[r2SCAN+rVV10] Q³ α-cristobalite SiO₂(101) surface (4.9 SiOH nm⁻²), band of the bend of OH bonded to Si (mixed with the Si-O stretch of OH bonded to Si; motion of the slab's own bonds; the 2nd highest in wavenumber of 3 such; one mode per cell) at the reacting site before the step Hf-O-H* + HfCl4 → Hf-O-HfCl3* + HCl (earlier: HfCl4 binds at O-H and loses Cl as HCl, then H2O replaces the grafted group's Cl with OH, releasing HCl (three times)), 1.6 nm² cell (remark: not checked against measurements): per-cell infrared absorption intensity for light polarized normal to the surface = 5.4 km/mol